Computed values

ScAlN2 [Pmc21] by r²SCAN -> thermal-expansion term (dE_g/dT)_TE at 300 K -0.02 meV/K, band gap shift due to zero-point lattice expansion -13 meV, ΔEg(300 K) from thermal expansion (incl. zero-point) -15 meV
GaCrSe3 [Cmc21], 600 K by r2SCAN+rVV10 -> cubic anharmonicity of the forces at classical thermal amplitudes as a percentage of the harmonic term 23, percentage of the inverse lifetime of heat-carrying phonons due to four-phonon collisions 10, 100 × κC/(κP + κC) 2
SBN50 [P4/mmm], mobile holes (h⁺) by r2SCAN + spin-orbit coupling -> thermopower at 300 K for a doping level of 1e+18 cm⁻³ 763 μV/K, thermopower at 300 K for a doping level of 1e+19 cm⁻³ 565 μV/K, thermopower at 300 K for a doping level of 1e+20 cm⁻³ 367 μV/K, thermopower at 300 K for a doping level of 1e+21 cm⁻³ 173 μV/K
BaSeS3 [Pnma] by r2SCAN and r2SCAN+rVV10 -> ωLO,max 388 cm-1